First-principles data

Crystal  Space group  Method  Result
(010)-oriented PtGe4 surface  No. 68  r²SCAN  r²SCAN adsorption energy E_ads of molecularly adsorbed CH4 -0.13 eV
Ca2LaTaO6  No. 7  r2SCAN+rVV10  ΔH_f -3.5 eV atom⁻¹